Calculated properties

compound & symmetry & system & method & remark & result \\
\hline
HfZrNbVN4 & P1 & - & r2SCAN meta-GGA & - & energy of formation -1.54 eV per atom \\
PtSnTa2Se8 & P3m1 & neutral Ta vacancy (site 1 of 2), 36-atom cell & r²SCAN+D3(BJ) & - & mean outward shift of the defect site's first shell of neighbours -0.020 Å; largest shift of a host atom 0.135 Å \\
Cd₅OS₄(100) surface & I4̄m2 & d_slab = 8.1 Å & HISS & doubtful: the cells may differ in a second way, such as a distortion that only some of them made, so their differences needn't come from the stated change & computed smallest direct gap 2.629 eV \\
AgCuNiSn & P21/m & neutral Cu vacancy, 32-atom cell, from the pure elements & PET-OMat-S (machine-learned potential) & - & defect formation energy 0.03 eV \\